Computed values

Q: What does r2SCAN give for Sn2PtPdNi2 [P4mm] (remark: elastically unstable)?
A: The ρ is 11.4 g/cm^3.

Task: estimate the r2SCAN result for Ca4Pd7Au6 [Im-3m].
Answer: ħω_p 4.04 eV, root-mean-square Fermi velocity 6.68 ×10⁵ m/s and bulk resistivity × electron mean free path 21.3 ×10⁻¹⁶ Ω m²

Q: What does r2SCAN give for Ti (titanium) [R-3m]?
A: The reflectance at 450 nm is 53 %, the reflectance at 550 nm is 56 %, the reflectance at 633 nm is 60 % and the reflectance at 650 nm is 60 %.

Q: What does r2SCAN give for TaVCo2Ge2 [Pm]?
A: The formation enthalpy is -0.41 eV atom⁻¹.

Q: What does r2SCAN shifted to the HSE06 gap give for UCdPb2O8 [Cmmm]?
A: The theoretical absorption edge offset above Eg is 0.54 eV, the photon energy hν at the 10 per micron onset of direct absorption is 3.67 eV, the absorption coefficient at 589 nm from direct transitions is 0.00 per μm and the ideal PCE at 0.5 μm absorber thickness (direct transitions only) is 3.4 %.

Task: estimate the HSE06 result for RaAgBr3 [C2/m].
Answer: theoretical energy band gap 3.86 eV

Task: estimate the r2SCAN+U result for K2Fe(SO4)2·6H2O Tutton salt.
Answer: separation of the two highest valence bands in the VBM spin channel 0.00 eV and absolute VBM↑–VBM↓ separation 1.35 eV

Q: What does r2SCAN give for YbCuBi [P63mc] (remark: metallic, and in good metals electrons carry most of the heat)?
A: The bulk/shear modulus ratio is 1.77, the speed of longitudinal sound waves is 3.11 km/s, the shear-wave speed cs is 1.77 km/s, the average sound speed v_avg is 1.96 km/s, the θD is 205 K and the lower limit of lattice thermal conductivity is 0.46 W/m·K.